Simulation summary

Q: What does r2SCAN+U+rVV10 give for cupric bisulfate (#2)?
A: The shear modulus μ is 18 GPa and the Young modulus is 45 GPa.

Q: What does r²SCAN give for AlGe₇ (#215)?
A: The volumetric mass density is 4.79 g/cm3, the E_hull (compound itself excluded from the hull) is 59 meV atom⁻¹, the atomization energy per atom is 3.78 eV per atom and the density of states at the Fermi energy is 0.30 per eV per atom.

Task: estimate the r²SCAN result for lanthanum monogermanide (#63).
Answer: volumetric mass density 6.50 g/cm3, E_hull (compound itself excluded from the hull) 11 meV atom⁻¹, atomization energy per atom 4.84 eV per atom and density of states at the Fermi energy 0.55 per eV per atom

Task: estimate the r²SCAN result for MgB₂C₂ (0001) (#167) (remark: may be polar).
Answer: specific surface energy 1.4 J m⁻²

Q: What does r2SCAN+rVV10 give for Rb2GdScO4 (Pnnm)?
A: The shear modulus μ is 55 GPa and the Young modulus is 138 GPa.

Task: estimate the r2SCAN+rVV10 result for GeSi₁₁C₁₂ (#6).
Answer: ΔH_f -0.3 eV per atom

Task: estimate the r²SCAN result for Nd₃MgAlS₇ (#173) (remark: 4f moments left out).
Answer: net spin moment 0.0 μB per atom

Task: estimate the r²SCAN result for the (001) surface of Cu5Si (C2/m).
Answer: WF 4.8 eV

Q: What does r2SCAN, against HSE06's band edges give for P substituting for S in Sm₃AlS₆ (#36) (remark: 4f levels left out)?
A: The donor ionization energy is 2.02 eV, the depth of the defect's deepest level from the nearer band edge is 1.03 eV and the E_A − E_V of the dopant is 1.03 eV.

Task: estimate the r²SCAN result for wurtzite-kesterite CZSiS.
Answer: ΔH_f -0.7 eV per atom

Task: estimate the r²SCAN result for SrCu₆In₆ (#71).
Answer: volumetric mass density 8.22 g/cm3, E_hull (compound itself excluded from the hull) 59 meV atom⁻¹, atomization energy per atom 3.18 eV per atom and density of states at the Fermi energy 0.29 per eV per atom

Task: estimate the r²SCAN result for Ta₅Ni₁₃Pd₂ (#59).
Answer: surface energy of the most stable facet and termination 2.13 J m⁻², work function ϕ of the energetically favoured termination of the easiest-to-form crystal face 4.72 eV and palladium share of the lowest-energy facet viewed down the surface normal 77 %

Task: estimate the HSE06 result for LiZn₃In₅Te₂Se₉ (#5).
Answer: computed smallest direct gap 1.71 eV

Q: What does r²SCAN give for CuMgSbO₄ (#74)?
A: The B_0 is 127 GPa.

Task: estimate the HSE06 result for LiCu₂AsSe₄ (#82).
Answer: computed smallest direct gap 1.03 eV, computed E_g (with SOC) 0.83 eV, volumetric mass density 4.92 g/cm3 and E_hull (compound itself excluded from the hull) 13 meV atom⁻¹

Q: What does r2SCAN+rVV10 give for LiMgSb (101) (#131)?
A: The specific surface energy is 0.6 J m⁻².